Calculated properties

Sr2MnO3Cl(100) surface (space group P4/nmm, tetragonal) (5.8 Å thick film) was studied in r2SCAN, where its mean distance to the nearest neighbour equals 2.223 Å, its distance between the film's outermost nuclei equals 4.171 Å and its shortest distance between two atoms equals 1.847 Å.

Within PBEsol, the (100) surface of MoNi8 (space group I4/mmm) (7.4 Å film) is found to have a mean distance to the nearest neighbour of 2.411 Å, a distance between the film's outermost nuclei of 6.093 Å and a shortest distance between two atoms of 2.373 Å.

The (110) surface of AuSnInSe3 (space group Cmcm) (11.5 Å film) was studied in HSE06, where its mean distance to the nearest neighbour equals 2.556 Å, its distance between the film's outermost nuclei equals 10.74 Å and its shortest distance between two atoms equals 2.449 Å.

Within r2SCAN, Zr2TiNi(110) surface (space group P4mm, tetragonal) (4.4 Å thick film) is found to have a mean distance to the nearest neighbour of 2.497 Å, a distance between the film's outermost nuclei of 2.255 Å and a shortest distance between two atoms of 2.306 Å.